[PBE0-D3(BJ)] gas-phase reaction Sb(OEt)3 → Sb(OEt)2 + OEt: interatomic distance from antimony to the oxygen atom of the leaving ligand in the reactant = 1.960 Å, total Wiberg-Mayer bond order to the leaving ligand = 0.72, relaxed force constant of the breaking bond = 300 N/m, net charge on the dissociating ligand in the undissociated reactant from Bader analysis = -0.64 e, ΔE_elec for dissociation into unrelaxed fragments = 332 kJ mol⁻¹